DFT results

Formula  Symmetry  Case  Method  Remark  Result
monoclinic PbLaO2Cl(001) slab  P21/m  t_film = 15.8 Å  HSE  -  computed bandgap 4.02 eV
tetragonal Pt14CrMo  P4/mmm  neutral missing platinum atom (v(Pt)) (site 3 of 5), supercell size: 32 atoms, reference: pure elements  GGA-PBEsol  -  defect formation enthalpy ΔHf 1.86 eV
rhombohedral LaNaSe2(10-10) slab  R-3m  t_film = 12.5 Å  sX-LDA  -  E_vac − E_CBM 3.02 eV
AlB2-type TaB2  -  bromine atom occupying a boron lattice site (Br(B)), 1 of 16 replaced  HSEsol  -  density of states within about 0.4 eV of the Fermi energy 0.233 states/eV per atom
trigonal Ag3AuPt2(0001) slab  P-3m1  t_film = 14.1 Å  GGA-PBEsol  -  surface energy 1.15 J/m²
rhombohedral ZrY2CaO6  R3  -  r²SCAN  -  computed maximum gap around the Fermi energy 5.182 eV; computed HOMO-LUMO gap 5.182 eV
orthorhombic Fe2Ti2Ba2As4O  Fmmm  phosphorus atom occupying an arsenic lattice site (P(As)) (next to 4 Ti), 1 of 12 replaced  r²SCAN+SOC  doubtful: it includes the strain energy of another functional's geometry  ΔE_sub -0.10 eV
rhombohedral RuLaBa2O6  R-3  tellurium atom occupying a ruthenium lattice site (Te(Ru)), 1 of 4 replaced  GGA-PBEsol  not the ground state  computed maximum gap around the Fermi energy 0.695 eV; computed HOMO-LUMO gap 0.000 eV